Computed values

CsMoReO7 (Cc); r2SCAN+U+rVV10; B_0 31 GPa
Sc2TeO6 (P321); evGW0; computed energy band gap 6.13 eV